First-principles data

With DFT (r2SCAN), we obtain for a Ga atom (bonded to 5 O; 3.81 Å from the defect) at an O vacancy holding one H (charge +1; as H on metal; the missing O was bonded to 1 In, 1 Ga and 2 Zn; nearest metals Ga at 1.9 Å, Zn at 2.1 Å, Zn at 2.5 Å, In at 2.6 Å and Ga at 3.5 Å) in amorphous InGaZnO4 (cooled at 3 K/ps) (remark: not checked against measurements; a learned potential made the glass; without the cell's charged background, about 0.2 eV higher per unit of positive charge; with the core hole its sign may differ) an initial-state ΔBE(Ga 1s) vs. the Ga mean in the defect-free film of -0.41 eV and an initial-state gallium 1s core-electron binding energy minus that of the same atom without the defect of -0.02 eV.